When WSi2 (tungsten disilicide) [I4/mmm, no. 139] (0.2 atomic percent excess tungsten) is calculated with RPBE + transition-state theory with r²SCAN vibrations (remark: the same calculation in r2SCAN missed its lab check on diffusion in compounds; a lower path may exist; may not be converged with the cell's size), the Arrhenius activation energy at 300 °C of the net-transport (not tracer) diffusivity of whole formula units (along c) is 3.11 eV, the log10 of the net-transport (not tracer) diffusivity of whole formula units in cm²/s at 100 °C (along c) is -45.3, the log10 of the net-transport (not tracer) diffusivity of whole formula units in cm²/s at 300 °C (along c) is -30.7 and the log10 of the net-transport (not tracer) diffusivity of whole formula units in cm²/s at 400 °C (along c) is -26.6.